Simulation summary

* rorisite (CaFCl) [P4/nmm], ε_biax = +3.6% in the (100) plane, all other strains zero: AM05 average electron effective mass 0.89 m₀